Si vacancy with N in place of C beside it near the interface of SiO2 on the polar faces of 4H-SiC, 3.2 Å into the 4H-SiC from interface 1, the Si face, (0001), of 4H-SiC against SiO2 by HISS (remark: one site in one model; shallow levels aren't counted; the defect moves or rebonds away from this site; its rebonding leaves an atom further out short of a bond; a broken-symmetry spin state) => stable charge with the Fermi level at the VBM of 4H-SiC 3 e, stable charge with the Fermi level at the CBM of 4H-SiC -3 e